TASK predicts that interstitial O near the interface of amorphous Hf0.5Zr0.5O2 on amorphous SiO2 (1.2 Å into the amorphous Hf0.5Zr0.5O2 from interface 1, bonded to 3 Zr at charge +1, bonded to 3 Zr at charge -2) (remark: one site in one model; one charge is only metastable; the glass itself may hold the carrier; includes a wider rearrangement of the stack; the defect moves or rebonds away from this site; not converged with the cell's size; the same calculation in HSE06 missed its lab check) has an E_t − E_v (+1/0), a-Hf₀.₅Zr₀.₅O₂ of -0.70 eV.